SiBr(ads) on Si-precovered Mo(110) with an Si areal density of 14.3 × 10^14 cm⁻² (1.12 nm² cell) was studied in rev-vdW-DF2, where its shortest Si_ads–Si_surf distance equals 2.34 Å and its d(Si–Br) in the adsorbate equals 2.24 Å.
SiH adsorbed on Co/Si-terminated CoSi(100) precovered with 12.8 Si per nm² (1.17 nm² cell) was studied in rev-vdW-DF2 (remark: the surface itself rearranges; the layer rearranges into a higher form than its reference, and a lower one may exist), where its shortest Si_ads–Si_surf distance equals 2.35 Å and its d(Si–H) in the adsorbate equals 1.50 Å.
Within rev-vdW-DF2, SiHBr$_{2}$ adsorbed on Si-terminated t-MoSi$_{2}$(112) is found to have a shortest Si_ads–Si_surf distance of 2.34 Å, a d(Br–Si) in the adsorbate of 2.25 Å and a d(Si–H) in the adsorbate of 1.49 Å.
Within rev-vdW-DF2, SiHN(CH3)2 adsorbed on Si-terminated ZrSi2(021) (axes c < a < b) is found to have a shortest Si_ads–Si_surf distance of 2.34 Å, a closest Si(ads)–Zr(surf) contact of 2.85 Å, a closest H(ads)–Zr(surf) contact of 2.09 Å, a d(C–N) in the adsorbate of 1.46 Å, a d(N–Si) in the adsorbate of 1.72 Å and a d(Si–H) in the adsorbate of 1.60 Å.